First-principles data

Compound, Symmetry, System, Functional, Result
PtNiSi2 (010) surface, "Pmc21, no. 26", 5.8-Å-thick slab, DFT-PBE, density of states within about 0.2 eV of the Fermi energy 0.631 states/eV per atom
D03 Fe3Co, Fm-3m, "(110) surface, 8.0 Å film", DFT-PBE, density of states within about 0.2 eV of the Fermi energy 0.772 states/eV per atom; spin polarisation near the Fermi level -39.85 %; largest on-site spin moment 2.750 μB